First-principles data

Cd7S4TeSe2 (Cm, #8) | Stillinger-Weber (force field) | shear modulus (Hill average) 33.95 GPa | Young's modulus (Hill average) 84.69 GPa | highest zone-centre vibration of the computed cell 369.5 cm⁻¹ | energy of mixing from Cd7S4Se3 and Cd7S4Te3 in the Imm2 structure 2.748 meV/atom | Poisson's ratio (Hill average) 0.247 | longitudinal speed of sound in a polycrystal 4.364 km/s
Mg4Pt3AuSb4 (P-43m, #215) | PET-OMAD-S (machine-learned potential) | shear modulus (Hill average) 35.48 GPa | Young's modulus (Hill average) 93.92 GPa | highest zone-centre vibration of the computed cell 244.0 cm⁻¹ | energy of mixing from MgPtSb and MgAuSb in the F-43m structure -10.81 meV/atom | Poisson's ratio (Hill average) 0.324 | longitudinal speed of sound in a polycrystal 3.886 km/s
Mg3BeS2Se2 (R3m) | PET-MAD-S 1.6 (machine-learned potential) | shear modulus (Hill average) 18.65 GPa | Young's modulus (Hill average) 50.36 GPa | elastic constant C11 78.44 GPa | elastic constant C12 46.27 GPa | elastic constant C13 35.08 GPa | elastic constant C33 117.9 GPa
Rb2NaInF6 (I4/m, #87) | DFT-PBEsol | shear modulus (Hill average) 18.75 GPa | Young's modulus (Hill average) 48.59 GPa | elastic constant C11 66.80 GPa | elastic constant C12 28.22 GPa | elastic constant C13 24.41 GPa
Sc4GaB3O12 (P-1) | MACE-MPA-0 (machine-learned potential) | shear modulus (Hill average) 33.32 GPa | Young's modulus (Hill average) 85.26 GPa | Poisson's ratio (Hill average) 0.279 | longitudinal speed of sound in a polycrystal 5.844 km/s | transverse speed of sound in a polycrystal 3.233 km/s | elastic Debye temperature 464.0 K
ordered Cd0.5Hg0.25Zn0.25Te (P-4m2, #115) | Stillinger-Weber (force field) | shear modulus (Hill average) 18.34 GPa | Young's modulus (Hill average) 48.44 GPa | elastic constant C11 74.54 GPa | elastic constant C12 27.26 GPa | elastic constant C13 34.66 GPa | elastic constant C33 63.18 GPa
CaCd2As2 (P-3m1) | DFT-PBEsol | shear modulus (Hill average) 31.84 GPa | Young's modulus (Hill average) 80.36 GPa | elastic constant C11 110.0 GPa | elastic constant C12 39.73 GPa | elastic constant C13 31.01 GPa
HfV3Ga2N2 (P3m1, #156) | SevenNet-0 (machine-learned potential) | shear modulus (Hill average) 43.77 GPa | Young's modulus (Hill average) 119.8 GPa | elastic constant C11 212.2 GPa | elastic constant C12 134.8 GPa | elastic constant C13 125.7 GPa | elastic constant C33 178.9 GPa
TiCr5Se6 (P-31m, #162) | MACE-MPA-0 (machine-learned potential) | shear modulus (Hill average) 21.76 GPa | Young's modulus (Hill average) 58.02 GPa | highest zone-centre vibration of the computed cell 170.0 cm⁻¹ | Poisson's ratio (Hill average) 0.333 | longitudinal speed of sound in a polycrystal 3.903 km/s | transverse speed of sound in a polycrystal 1.954 km/s
SnGe3Si6 (Imm2) | GFN1-xTB (tight binding) | shear modulus (Hill average) 36.05 GPa | Young's modulus (Hill average) 93.72 GPa | Poisson's ratio (Hill average) 0.300 | Vickers hardness (empirical estimate) 5.443 GPa | longitudinal speed of sound in a polycrystal 5.943 km/s | transverse speed of sound in a polycrystal 3.176 km/s
ordered Cd0.5Hg0.25Zn0.25Se0.75S0.25 (Pmm2, #25) | DFT-PBEsol | shear modulus (Hill average) 18.09 GPa | Young's modulus (Hill average) 49.01 GPa | highest zone-centre vibration of the computed cell 265.8 cm⁻¹ | energy of mixing from Cd2HgZnSe4 and Cd2HgZnS4 in the Pmm2 structure 2.981 meV/atom | Poisson's ratio (Hill average) 0.355 | longitudinal speed of sound in a polycrystal 3.624 km/s
Hg2ZnSSe2 (P3m1) | Stillinger-Weber (force field) | shear modulus (Hill average) 24.31 GPa | Young's modulus (Hill average) 64.75 GPa | elastic constant C11 99.04 GPa | elastic constant C12 49.82 GPa | elastic constant C13 44.17 GPa | elastic constant C33 103.4 GPa
KBaTa2O6 (Fm-3m, #225) | PET-OMat-S (machine-learned potential) | shear modulus (Hill average) 102.3 GPa | Young's modulus (Hill average) 258.5 GPa | elastic constant C11 366.8 GPa | elastic constant C12 90.44 GPa | elastic constant C44 83.47 GPa | Poisson's ratio (Hill average) 0.264
Ti2AgCu (P4mm) | EAM (force field) (remark: doubtful: it relaxed to a cell whose proportions differ from the given one's by over 8%) | shear modulus (Hill average) 28.37 GPa | Young's modulus (Hill average) 77.54 GPa | elastic constant C11 106.0 GPa | elastic constant C12 84.83 GPa | elastic constant C13 97.28 GPa | elastic constant C33 115.4 GPa
WInO4 (Cmmm, #65) | PET-MAD-S 1.6 (machine-learned potential) | shear modulus (Hill average) 86.71 GPa | Young's modulus (Hill average) 231.1 GPa | Poisson's ratio (Hill average) 0.333 | longitudinal speed of sound in a polycrystal 6.408 km/s | transverse speed of sound in a polycrystal 3.208 km/s | elastic Debye temperature 469.1 K
RbNa2BN2 (I4/mmm, #139) | PET-OMAD-S (machine-learned potential) | shear modulus (Hill average) 17.74 GPa | Young's modulus (Hill average) 46.72 GPa | elastic constant C11 74.77 GPa | elastic constant C12 20.75 GPa | elastic constant C13 31.07 GPa | elastic constant C33 66.90 GPa
VCrNi8 (P4/m, #83) | DFT-PBEsol | shear modulus (Hill average) 109.4 GPa | Young's modulus (Hill average) 285.7 GPa | elastic constant C11 365.3 GPa | elastic constant C12 166.4 GPa | elastic constant C13 203.8 GPa | elastic constant C33 332.0 GPa
Ta3VPt4Al4 (P-43m) | PET-OMat-S (machine-learned potential) | shear modulus (Hill average) 69.68 GPa | Young's modulus (Hill average) 184.2 GPa | highest zone-centre vibration of the computed cell 328.7 cm⁻¹ | energy of mixing from TaPtAl and VPtAl in the F-43m structure 4.379 meV/atom | Poisson's ratio (Hill average) 0.322 | longitudinal speed of sound in a polycrystal 4.852 km/s
LaInSeS (Pm) | DFT-PBEsol | shear modulus (Hill average) 34.50 GPa | Young's modulus (Hill average) 87.26 GPa | Poisson's ratio (Hill average) 0.265 | longitudinal speed of sound in a polycrystal 4.177 km/s | transverse speed of sound in a polycrystal 2.362 km/s | elastic Debye temperature 269.3 K
HfTiP (P-62m, #189) | PET-MAD-S 1.6 (machine-learned potential) | shear modulus (Hill average) 74.13 GPa | Young's modulus (Hill average) 189.2 GPa | elastic constant C11 235.3 GPa | elastic constant C12 80.92 GPa | elastic constant C13 108.6 GPa | elastic constant C33 200.1 GPa
ordered CdSiP0.5SbAs0.5 (C2, #5) | DFT-PBEsol | shear modulus (Hill average) 27.93 GPa | Young's modulus (Hill average) 72.54 GPa | highest zone-centre vibration of the computed cell 424.3 cm⁻¹ | energy of mixing from Cd2Si2PAs3 and Cd2Si2PSb3 in the C2 structure 22.96 meV/atom | Poisson's ratio (Hill average) 0.299 | longitudinal speed of sound in a polycrystal 4.379 km/s
Hf2GeN (P6_3/mmc, #194) | SevenNet-l3i5 (machine-learned potential) | shear modulus (Hill average) 66.05 GPa | Young's modulus (Hill average) 176.5 GPa | elastic constant C11 255.6 GPa | elastic constant C12 131.9 GPa | elastic constant C13 145.9 GPa | elastic constant C33 253.8 GPa
ZrW2S5Se (Cm, #8) | rVV10 | shear modulus (Hill average) 25.14 GPa | Young's modulus (Hill average) 63.51 GPa | Poisson's ratio (Hill average) 0.263
LiSnAs (R-3m, #166) | PET-OMAD-S (machine-learned potential) | shear modulus (Hill average) 24.39 GPa | Young's modulus (Hill average) 60.70 GPa | elastic constant C11 76.72 GPa | elastic constant C12 30.69 GPa | elastic constant C13 24.40 GPa | elastic constant C33 52.30 GPa
CsMgAuSe2 (Cmme, #67) | PET-OMat-S (machine-learned potential) | shear modulus (Hill average) 7.41 GPa | Young's modulus (Hill average) 19.44 GPa | Poisson's ratio (Hill average) 0.311 | longitudinal speed of sound in a polycrystal 2.232 km/s | transverse speed of sound in a polycrystal 1.169 km/s | elastic Debye temperature 123.5 K
thortveitite-type cadmium pyrovanadate | DFT-r2SCAN | shear modulus (Hill average) 29.68 GPa | Young's modulus (Hill average) 80.68 GPa | Poisson's ratio (Hill average) 0.359 | longitudinal speed of sound in a polycrystal 5.376 km/s | transverse speed of sound in a polycrystal 2.522 km/s | elastic Debye temperature 349.1 K
Sc2InYN4 (P2/m, #10) | DFT-PBEsol | shear modulus (Hill average) 125.2 GPa | Young's modulus (Hill average) 308.0 GPa | Poisson's ratio (Hill average) 0.230 | longitudinal speed of sound in a polycrystal 7.785 km/s | transverse speed of sound in a polycrystal 4.611 km/s
ordered CsSr0.5Ca0.5Cl3 (Fm-3m, #225) | DFT-PBEsol | shear modulus (Hill average) 12.05 GPa | Young's modulus (Hill average) 31.15 GPa | elastic constant C11 58.42 GPa | elastic constant C12 8.36 GPa | elastic constant C44 7.03 GPa
La3As2Bi (P-3m1, #164) | MACE-MPA-0 (machine-learned potential) | shear modulus (Hill average) 34.24 GPa | Young's modulus (Hill average) 84.97 GPa | elastic constant C11 95.32 GPa | elastic constant C12 27.22 GPa | elastic constant C13 39.29 GPa | elastic constant C33 89.67 GPa
Sn2GeSe2S (Cm, #8) | PET-MAD-S 1.6 (machine-learned potential) (remark: doubtful: it relaxed to a cell whose proportions differ from the given one's by over 8%) | shear modulus (Hill average) 16.36 GPa | Young's modulus (Hill average) 41.15 GPa | highest zone-centre vibration of the computed cell 240.2 cm⁻¹ | Poisson's ratio (Hill average) 0.258 | longitudinal speed of sound in a polycrystal 3.077 km/s | transverse speed of sound in a polycrystal 1.758 km/s
Zr2TiNbN4 (I4/mmm, #139) | SevenNet-0 (machine-learned potential) | shear modulus (Hill average) 93.79 GPa | Young's modulus (Hill average) 253.2 GPa | elastic constant C11 531.8 GPa | elastic constant C12 155.4 GPa | elastic constant C13 158.7 GPa | elastic constant C33 523.7 GPa
Nb4CN3 (Pmm2, #25) | MACE-MPA-0 (machine-learned potential) | shear modulus (Hill average) 138.5 GPa | Young's modulus (Hill average) 367.2 GPa | Poisson's ratio (Hill average) 0.326 | longitudinal speed of sound in a polycrystal 8.209 km/s | transverse speed of sound in a polycrystal 4.170 km/s | elastic Debye temperature 623.8 K